* triclinic BaLaO5Ta [P-1, #2]: r²SCAN mean atomic volume 14.9 Å3/atom
* monoclinic Ge3Sb4 [P2_1/m, #11]: r²SCAN+rVV10 mean atomic volume 28.0 Å3/atom
* monoclinic Se3Si2 [Cm, #8]: r²SCAN+rVV10 mean atomic volume 30.7 Å3/atom
* NdAlBi2 [C2221]: r²SCAN+rVV10 mean atomic volume 28.7 Å3/atom